DFT results

Formula, Space group, System, Method, Remark, Result
Se1 Te1 Zr1, "P3m1, trigonal", -, rVV10, -, density of electronic states g(E) within roughly 0.2 eV on either side of the Fermi level 0.254 states/eV per atom; average Fermi velocity 4.209 10⁵ m/s
thallium gallium antimonide TlGaSb2, "P4/mmm, tetragonal", constrained to the TlGaBi2 lattice, DFT-PBEsol, -, density of electronic states g(E) within roughly 0.2 eV on either side of the Fermi level 0.604 states/eV per atom
ordered Hf0.5Zr0.5WMo, "Imm2, orthorhombic", +2.25% biaxial (001) strain at constant perpendicular cell length, SCAN, -, density of electronic states g(E) within roughly 0.2 eV on either side of the Fermi level 0.479 states/eV per atom
Mn2SbCl, P3m1, -, AM05, doubtful: the cell's symmetry or starting geometry may have kept it from a lower structure, density of electronic states g(E) within roughly 0.2 eV on either side of the Fermi level 0.517 states/eV per atom; average Fermi velocity 2.633 10⁵ m/s; spin polarization P close to the Fermi level -52.90 %; highest spin moment of any atom 4.289 μ_B
titanium selenide TiSe2, -, "nanosheet, isotropic in-plane strain of -3%", GFN1-xTB (tight binding), -, "density of electronic states g(E) within roughly 0.2 eV on either side of the Fermi level 0.601 states/eV per atom; ΔE vs. the undeformed cell 7.316 meV atom⁻¹; average in-plane stress σ_2D (+ tensile, − compressive) -1.151 N/m"
lanthanum iodide LaI2, "I4/mmm, tetragonal", -, r2SCAN+D3(BJ), -, density of electronic states g(E) within roughly 0.2 eV on either side of the Fermi level 0.375 states/eV per atom; average Fermi velocity 4.587 10⁵ m/s
Ag-Cu-Sn compound Ag5CuSn2, "Pm, monoclinic", under +1.12% shear between [001] and [010], DFT-PBEsol, -, density of electronic states g(E) within roughly 0.2 eV on either side of the Fermi level 0.262 states/eV per atom; ΔE vs. the undeformed cell 0.223 meV atom⁻¹; τ_shear 0.381 GPa
Bi1 In3 Se2 Te4, "Imm2, orthorhombic", -, PW91, doubtful, density of electronic states g(E) within roughly 0.2 eV on either side of the Fermi level 0.494 states/eV per atom